## orthorhombic CoGe4Hf2TiV4 (space group Amm2)
r2SCAN+rVV10 results
formation energy: -0.43 eV atom⁻¹

## Hg$_2$Cd$_2$SSe$_2$Te (space group C2)
DFT-PBEsol results
isotropic shear modulus μ (Hill approximation): 14.88 GPa
aggregate Young's modulus Y (VRH): 40.65 GPa
largest normal-mode wavenumber at the simulation cell's Brillouin-zone center: 263.6 cm⁻¹
energy of mixing ΔE$_{mix}$ (reference states: Cd$_4$SSe$_2$Te and Hg$_4$SSe$_2$Te, both in space group I$\bar{4}$2m): 3.782 meV per atom
Poisson's ratio from the Hill-averaged bulk and shear moduli: 0.366
polycrystalline P-wave velocity: 3.225 km s⁻¹